Computed values

According to DFT (r2SCAN), NbSiTe [P4/nmm, no. 129] has a flat-surface absorptance averaged over the solar spectrum of 57 %, a plasmonic figure of merit −ε′/ε″ at 633 nm of 0.00, a R at 633 nm of 39 % and a light transmittance τv of a layer of thickness 10 nm under daylight illumination of 31 %.